Computed values

Task: estimate the PBEsol result for silver replacing copper (Ag_Cu) in orthorhombic Cu1 Ga2 Sc1 [Cmcm, #63] (substitution level 1/8).
Answer: density of states within about 0.4 eV of the Fermi level 0.402 states/eV per atom

Task: estimate the HSE06 result for the trigonal Ba1 O6 Pt1 Te1(11-20) surface [P312, #149] (10.5 Å thick film) (remark: doubtful: the cells may differ in a second way, such as a distortion that only some of them made, so their differences needn't come from the stated change).
Answer: electron affinity 4.08 eV

Q: What does PBEsol give for the orthorhombic Al2 As3 B3 Sb2(010) surface [Imm2, #44] (7.5 Å thick film) (remark: doubtful: the cells may differ in a second way, such as a distortion that only some of them made, so their differences needn't come from the stated change)?
A: The work function is 4.37 eV.

Q: What does HISS give for the (10-10) face of β1-potassium hexafluorouranate(IV) (22.7 Å thick film)?
A: The ionization potential is 6.16 eV.